First-principles data

GFN1-xTB (tight binding) gives AsIn₄NP₂ in No. 160 (8 GPa) a volume per atom of 22.0 A^3/atom.
MACE-MPA-0+D3(BJ) (machine-learned potential) gives CdS₄Se₂Zn₅ in No. 156 a G_Hill of 24.68 GPa, an isotropic Young's modulus in the Voigt–Reuss–Hill (VRH) scheme of 66.08 GPa, a c11 of 101.5 GPa, a c12 of 53.78 GPa, a c13 of 43.95 GPa and a c33 of 131.3 GPa.